Computed values

crystal  space group  theory  highest phonon frequency [cm-1]  highest longitudinal phonon frequency at gamma [cm-1]  mean phonon frequency [cm-1]  Debye temperature of the mean phonon frequency [K]  widest phonon gap [cm-1]  zero point energy [meV/atom]
magnesium boronitride  #123  r2SCAN  1835  1835  466  894  621  86.6